Simulation summary

Within HSE06 on r2SCAN geometries, O on As's site at the Ga core of the perfect 60° dislocation in GaAs (F-43m) (Burgers vector 1/2⟨110⟩, line along ⟨110⟩, glide plane (111), core structure: glide set, with a 5/7 ring and a single period, one defect per 16.0 Å of line) (remark: not checked against measurements; includes the potential of a charged line, which depends on the cell) is found to have a charge transition level ε(+1/-1) at the dislocation core, relative to the bulk VBM of 0.43 eV.

the reaction CH₃CH₂OH* → CH₃CH₂O* + H* on Ir(111) precovered with 1.9 hfac per nm² (1.61 nm² cell, hfac: hexafluoroacetylacetonate) was studied in r2SCAN+rVV10//rev-vdW-DF2 (remark: the same calculation in rev-vdW-DF2 missed its lab check on clean surfaces' barriers; the clean surface's cell may differ in width), where its coverage-induced shift of the transition-state energy from its clean-surface value, both relative to the gas phase equals -0.01 eV.

the reaction MoO(OH)Cl₂* + H* → MoOCl₂* + H₂O* on Mo/Si-terminated tetragonal MoSi₂(110) was studied in rev-vdW-DF2 (remark: the saddle is only one stage's, and another may be higher; DFT didn't follow the whole path), where its d(Mo–O) at the transition state for the bond being cleaved equals 2.27 Å, its O–H distance in the transition state, forming bond equals 1.34 Å, its rigid-slab imaginary frequency at the first-order saddle point, given as a positive number equals 1295 1/cm, its Q_ads^TS (Bader, net) equals -1.14 e and its zero-point vibrational energy correction to the forward reaction barrier equals -0.01 eV.

oxygen vacancy (V_O) close to the interface between amorphous La₂O₃ and amorphous HfO₂ (5.4 Å into the amorphous HfO2 from interface 1, total charge +1, reaction: H in the O vacancy → the vacancy + H on a nearby anion) was studied in HISS + transition-state theory with a kT/h prefactor (remark: one path at one site in one model; a higher saddle may be missing; not checked against measurements), where its log10(k_f/s⁻¹) with zero-point energy correction at 125 °C equals -32.4, its log10(k_f/s⁻¹) with zero-point energy correction at 400 °C equals -13.7, its zero-point-corrected log10 of the reverse reaction rate in s⁻¹ at 125 °C equals 3.6 and its zero-point-corrected log10 of the reverse reaction rate in s⁻¹ at 400 °C equals 7.6.

The reaction 1/2 Cl2(g) → Cl(surface) on Cl-terminated Ge(111) (one Cl per top Ge atom) with 9.6 Cl per nm² additionally adsorbed (periodic surface cell, 1.25 nm² in area) was studied in r2SCAN+rVV10 (remark: this method missed its lab check on metals; a rebuilt layer, which a real surface needn't reach), where its average reaction energy from zero to this coverage equals -1.19 eV and its incremental reaction energy, averaged from 6.4 per nm² up to this coverage equals -1.40 eV.

tetragonal (P42/nmc) HfO2 with La on 6.25% of the cation sites and compensating vacancies on 1.56% of the O sites (clamped to the polar phase's (111) plane at -1% biaxial strain, in its own lowest orientation, one quasi-random Hf30La2O63 cell) was studied in HSE06 on r2SCAN+rVV10 geometries (remark: the same calculation in r2SCAN+rVV10 missed its lab check; the tetragonal cell is distorted, and is tetragonal only on average), where its energy relative to the polar orthorhombic Pca2_1 film equals 20.7 meV per formula unit.

Ge_As in cubic ordered AlSb₀.₁₂₅As₀.₈₇₅ (F4̄3m) (ordered alloy, 24g site, CN = 4 (Al), mean bond 2.47 Å) was studied in HSE06 (remark: may be too deep; not checked against measurements), where its charge-state transition level (0/−) referenced to the VBM equals 0.42 eV and its charge-state transition level (0/−) under the CBM equals 1.24 eV.

An ordered monolayer of the carboxylic acid C11H5F17O2 (R-COOH → RCOO* + ½ H2, R = 1H,1H,2H,2H-perfluorodecyl) on clean Pt(111) single-crystal surface (coverage 3.75 molecules nm⁻², 1 per surface cell) was studied in r2SCAN+rVV10 on rev-vdW-DF2 geometries (remark: this kind of calculation missed its lab check; such changes were mostly too negative), where its Φ_coated − Φ_uncoated equals 0.15 eV.

Within rev-vdW-DF2, NO adsorbed on Ru(0001) precovered with 9.8 CO per nm² (1.02 nm² cell) (remark: this method missed its lab check on clean surfaces) is found to have a binding energy to the surface (negative if bound) of -2.53 eV and a coverage-induced change in adsorption energy from the clean surface (positive if weaker) of 0.33 eV.

Within DD-PBE0 on HSE06 geometries, the La_Hf-W_Hf associate in ordered Hf₀.₅Zr₀.₅O₂ (Pc) (polar orthorhombic phase, Hf and Zr in alternate (001) planes, charge -1, spin 1, about C1 symmetry, nucleus: Hf with 7 O at 2.04 to 2.24 Å, 3.48 Å from the atom with the most spin) is found to have a net unpaired spin inside the atomic Voronoi polyhedron of 0.004 electrons.

B₂H₆ on hydroxylated monoclinic HfO₂(001) with 7.6 bridging OH per nm² (coverage 0.95 per nm², reacted: 1 of its B on 1 O, 1 of its H on 1 Hf, rearranged, and in the adsorbate 1 B-H bond opened) was studied in r2SCAN+rVV10 (remark: not checked against measurements; other products may be lower), where its reactive chemisorption energy, gas-phase reference (negative = exothermic) equals -1.09 eV.

Within PBE0-D3(BJ)/SMD//B3LYP-D4, Si–O bond cleavage in Si(OH)₂F-OSi(OH)₃ (a cluster model of SiO₂) by H₃PO₄ in aqueous solution (1 M etchant, 6 more waters treated explicitly, associative channel) (remark: this method missed its lab check) is found to have a relative Gibbs energy of the post-reaction complex (25 °C, separated reactants as zero) of 3.2 kJ/mol.

Within TASK, a near-interface Si dangling bond (three N neighbours) with an extra F, Si₃N₄ on polar-face GaN (1.0 Å into amorphous Si₃N₄ from interface 2 (N face, (0001̄), of GaN)) (remark: one site in one model; one charge is only metastable; the glass itself may hold the carrier; a lower structure may be missing; involves a charge at which the stack's own anions bond to each other; the carrier is trapped on other atoms nearby; the same calculation in HSE06 missed its lab check) is found to have a +2/+1 trap level above the GaN valence band edge of -0.55 eV.

Within r2SCAN, interstitial Zn at the Ga core of the 30° Shockley partial in cubic GaP (gallium(III) phosphide) (F4̄3m) (Burgers vector 1/6⟨112⟩, line along ⟨110⟩, glide plane (111), core structure: glide set, with its core atoms paired along the line, one defect per 15.4 Å of line) is found to have a d_NN(Zn), bulk, q = +2 of 2.40 Å and a q_Löwdin(Zn), bulk, defect charge +2 of 1.44 e.

the gas-phase protolysis Ga(CH3)(OH)2 + H2O → Ga(OH)3 + CH4 was studied in CCSD(T)//ωB97X-D3(BJ), where its reaction enthalpy ΔH_r (298 K) equals -57.1 kJ/mol.

Within r2SCAN, interstitial H near the interface of SiO2 on Si(001) (model 2) (3.9 Å into the amorphous SiO2 from interface 1, bonded to 1 H at charge +1, bonded to 1 H at charge -1) (remark: one site in one model; one charge is only metastable; its rebonding leaves an atom further out short of a bond; the defect moves or rebonds away from this site; the same calculation in HSE06 missed its lab check) is found to have a +1/0 trap level above the silicon valence band edge of -0.03 eV.